DFT results

Sn substituting for Si in Y5Si3 in P63/mcm (1 in 12) was studied in HSE12s, where its electronic density of states near the Fermi level (within about 0.4 eV) equals 0.474 states/eV per atom.
Within DFT (PBEsol), V substituting for Sr in tetragonal SrTiO3 in I4/mcm (1 in 8) is found to have a net spin magnetic moment per cell of 3 Bohr magnetons.